Simulation summary

DFT-PBEsol run on otherwise H-covered Si(001)-2×1, band of the wag of H bonded to B and Si (mixed with the motion of the slab's own bonds; twist of BH2 bonded to two Si; one mode per cell) at the reacting site after the step B2H6(g) → BH3* + BH3(g) (at the two atoms of one dimer (bare Si and bare Si)), 2.4 nm² cell (remark: not checked against measurements; the product may have lower forms; less sure, as it couples to atoms that were held) finished: infrared intensity (per cell, field normal to the surface) = 0.0 km/mol